compound  symmetry  case  functional  remark  result
CaRh2O4  Pnma  T = 600 K  r2SCAN  -  lattice thermal conductivity (a) 3.5 W/(m K); lattice thermal conductivity (b) 10 W/(m K); lattice thermal conductivity (c) 4.8 W/(m K)
RbAuBr2Cl2  C2/c  -  r2SCAN+rVV10  -  mean phonon frequency (Rb) 64 cm-1; mean phonon frequency (Au) 115 cm-1; mean phonon frequency (Br) 109 cm-1; mean phonon frequency (Cl) 181 cm-1
SnP4  P21/c  -  r2SCAN + spin-orbit coupling  The undoped crystal's own electrons and holes change the coefficient by 10 μV/K or more up to 10²⁰ per cm³ at 300 K, up to 10²⁰ at 600 K and up to 10²¹ at 900 K, and the second set's often at heavier doping and lower temperature too. Those values, of which some even have their sign reversed, hang on the overlap, and on giving electrons and holes the same relaxation time. r2SCAN can close a real gap. HSE06 gives these bands no gap  undoped Seebeck coefficient (300 K) -27 μV/K; undoped Seebeck coefficient (600 K) -20 μV/K; undoped Seebeck coefficient (900 K) -7 μV/K
CdBeSe2  Cm  electrons  HSE06 + spin-orbit coupling  -  Seebeck coefficient at 900 K (doping 1e+18 per cm³) -423 μV/K; Seebeck coefficient at 900 K (doping 1e+19 per cm³) -232 μV/K; Seebeck coefficient at 900 K (doping 1e+20 per cm³) -85 μV/K